| crystal | symmetry | functional | result |
|---|---|---|---|
| CsBaTiF6 (cesium barium titanium fluoride) | Imma | r2SCAN+U | density of states effective mass for electrons 9.7 m_0; effective DOS N_c (T = 300 K) 7.5e+20 cm⁻³; energy distance to the next-lowest conduction band with the same spin orientation 0.12 eV; separation between E_c↑ and E_c↓ 0.63 eV; m_h 32 m_0; hole density-of-states effective mass 12 m_0 |
| Ce3Ga4Cl (cerium gallium chloride) | I4/mcm | r2SCAN | ΔE_f -1.07 eV atom⁻¹ |
| RbAu3Ga2 intermetallic | Pnma | r2SCAN | interband contribution to ε_2 at 0.5 eV 67; interband contribution to ε_2 at 0.75 eV 56; interband contribution to ε_2 at 1 eV 33; interband contribution to ε_2 at 1.25 eV 29; interband contribution to ε_2 at 1.5 eV 21; interband contribution to ε_2 at 2 eV 18 |
| Ac1 Ge1 Ir1 O6 | P-31c | HSE06 | theoretical VBM–CBM gap 1.60 eV |
| Cs3Np3ZrS8 (cesium neptunium zirconium sulfide) | R-3m | r2SCAN+rVV10 | distance to the convex hull 21 meV per atom; energy of cohesion 5.10 eV atom⁻¹; ρ_calc 5.22 g/cm³; ΔH_f (incl. SOC) -1.853 eV atom⁻¹ |
| As2 C2 Hf1 Ta3 | P3m1 | r2SCAN | elastic modulus c11 363 GPa; elastic modulus c12 118 GPa; elastic modulus c13 157 GPa; elastic modulus c33 397 GPa; elastic modulus c44 182 GPa; elastic modulus c14 -3.2 GPa |
| ZrTa2P (zirconium tantalum phosphide) | Cmcm | r2SCAN | electric field gradient V_zz at Zr 4.98 ×10²¹ V/m²; quadrupole asymmetry parameter for zirconium 0.99; unsigned quadrupole coupling constant (QCC) of Zr 21.2 MHz; Zr NQR frequency ν_NQR (highest line) 5.62 MHz; electric field gradient V_zz at Ta -14.6 ×10²¹ V/m²; quadrupole asymmetry parameter for tantalum 0.84 |
| BaZrI6 | C2/m | r2SCAN+rVV10 | theoretical minimum direct band gap 2.05 eV; theoretical SOC-corrected band gap 1.65 eV |
| Tl3Y3PaS8 (thallium yttrium protactinium sulfide) | R-3m | r2SCAN+rVV10 | average Tl Bader charge 0.63 e; average Y Bader charge 2.02 e; average Pa Bader charge 2.22 e; average S Bader charge -1.27 e |
| C2H20CdN6O12S2 | P-1 | r2SCAN+rVV10 | electron effective mass m* 0.74 m_0 |
| La2Ti3VO10 (lanthanum titanium vanadium oxide) | C222 | r2SCAN+U | ρ_calc 5.53 g/cm³ |
| At1 Bi1 Ca2 | R-3m | r2SCAN+rVV10 shifted to the HSE06 gap | refractive index n (λ → ∞) 2.73; clamped-ion dielectric permittivity ε(∞) 7.47; real refractive index (589 nm) 3.40; long-wavelength birefringence 0.039; optical anisotropy Δn (589 nm) 0.115; direct absorption edge (α = 1 μm⁻¹) 1.49 eV |
| As4 Hf2 Ni1 Pd3 Zr1 | Pm | r2SCAN | first-neighbor distance r(Ni–As) 2.38 Å; first-neighbor distance r(Pd–As) 2.49 Å; first-neighbor distance r(Hf–As) 2.66 Å; first-neighbor distance r(Zr–As) 2.72 Å |
| LiSeH·H2O | C2/m | HSE06 | theoretical VBM–CBM gap 4.59 eV |
| Ba5 S1 Te4 | Immm | r2SCAN+rVV10 | 5p orbital population per Ba atom (occupied states) 6.0; centre of gravity of the occupied Ba 5p states with respect to the top of the valence band -12.50 eV; 5s orbital population per Te atom (occupied states) 1.9; centre of gravity of the occupied Te 5s states with respect to the top of the valence band -9.30 eV; 5p orbital population per Te atom (occupied states) 5.4; centre of gravity of the occupied Te 5p states with respect to the top of the valence band -0.99 eV |
| Ba3Sr3In2Ga | P-62m | r2SCAN | electric field gradient V_zz at Ba -1.96 ×10²¹ V/m²; quadrupole asymmetry parameter for barium 0.39; unsigned quadrupole coupling constant (QCC) of Ba 11.2 MHz; Ba NQR frequency ν_NQR (highest line) 5.74 MHz; electric field gradient V_zz at Sr 5.22 ×10²¹ V/m²; quadrupole asymmetry parameter for strontium 0.02 |
| Ba2LaGaSe5 | Cmc21 | r2SCAN+rVV10 shifted to the HSE06 gap | theoretical absorption onset relative to the band gap 0.17 eV; direct absorption edge (α = 10 μm⁻¹) 3.62 eV; α_dir(589 nm) 2.2 per μm; maximum theoretical PV efficiency for a 0.5-micrometer-thick absorber (direct absorption only) 22.1 % |
| FeCo3 intermetallic | Imma | r2SCAN | interband contribution to ε_2 at 3 eV 19; interband contribution to ε_2 at 5 eV 4.5 |
| Rh9 Sb3 Si2 Y3 | P-62m | r2SCAN | interband contribution to ε_2 at 0.5 eV 60; interband contribution to ε_2 at 0.75 eV 39; interband contribution to ε_2 at 1 eV 26; interband contribution to ε_2 at 1.25 eV 23; interband contribution to ε_2 at 1.5 eV 21; interband contribution to ε_2 at 2 eV 19 |
| Ti3FeCo2 | P-3m1 | r2SCAN | 3d orbital population per Ti atom (occupied states) 2.9; Ti 3d-band center vs. E_F (occupied states) -2.31 eV; 3d orbital population per Fe atom (occupied states) 6.9; Fe 3d-band center vs. E_F (occupied states) -1.98 eV; 3d orbital population per Co atom (occupied states) 7.8; Co 3d-band center vs. E_F (occupied states) -2.60 eV |
| YAu2Ga3 | C2/m | r2SCAN | volume-normalized absorption cross section of a small nanosphere in water (400–700 nm) 13 μm²/μm³; volume-normalized absorption cross section of a small nanosphere in water (700–1350 nm) 4.7 μm²/μm³ |
| RbLiGa2Cl8 | R-3 | r2SCAN | r2SCAN-calculated gap in the absence of spin-orbit effects 5.24 eV |
| Sc6RhAl2 | P-62m | r2SCAN | scandium 3d density of states at the Fermi energy per eV per scandium atom 0.81; rhodium 4d density of states at the Fermi energy per eV per rhodium atom 0.22; aluminum 3p density of states at the Fermi energy per eV per aluminum atom 0.39 |
| CsSrP (cesium strontium phosphide) | P4/nmm | r2SCAN+rVV10 shifted to the HSE06 gap | refractive index n (λ → ∞) 2.35; clamped-ion dielectric permittivity ε(∞) 5.52; real refractive index (589 nm) 2.70; long-wavelength birefringence 0.025; optical anisotropy Δn (589 nm) 0.011; direct absorption edge (α = 1 μm⁻¹) 2.17 eV |
| NaCuZrTe3 (sodium copper zirconium telluride) | Pnma | r2SCAN+rVV10 | rigidity modulus 15.0 GPa; tensile modulus 39.1 GPa; negative ratio of transverse to axial strain 0.30; ρ_calc 5.76 g/cm³; bulk modulus 30.1 GPa; universal elastic anisotropy index 1.9 |
| C6H10Cl4N2Pt | P21/c | r2SCAN+rVV10 | electron effective mass along the b axis 13 m_0; electron mass 17° off the [10−1] direction 31 m_0 |
| Rb2Pu2HfS6 (rubidium plutonium hafnium sulfide) | C2/m | r2SCAN+rVV10 | maximum spin moment within an atomic sphere 4.70 Bohr magnetons |
| Hf2Te3 (hafnium telluride) | R-3 | r2SCAN+rVV10 | hafnium 5d density of states at the Fermi energy per eV per hafnium atom 0.76; tellurium 5s density of states at the Fermi energy per eV per tellurium atom 0.005; tellurium 5p density of states at the Fermi energy per eV per tellurium atom 0.071 |
| V6IrPd intermetallic | Pm-3 | r2SCAN | ΔE_f -0.35 eV atom⁻¹ |
| At2 Hg5 | C2/m | HSE06 | theoretical VBM–CBM gap 0.59 eV |
| TiMoAs (titanium molybdenum arsenide) | P-62m | r2SCAN | bulk modulus K 196 GPa |
| Cs3 La1 O6 Sb2 | P-3m1 | HSE06 | theoretical minimum direct band gap 4.07 eV; theoretical SOC-corrected band gap 4.02 eV; theoretical E_g^dir (with SOC) 4.02 eV |